- Ge$_3$Pb$_3$Si$_2$ in R3m, at the lattice parameters of Sn$_3$Ge$_3$Si$_2$: PBEsol N(E) within ~0.2 eV of E$_F$ 0.265 states/eV per atom
- BGa$_4$P$_4$Sb in R3m: vdW-DF2 N(E) within ~0.2 eV of E$_F$ 0.077 states/eV per atom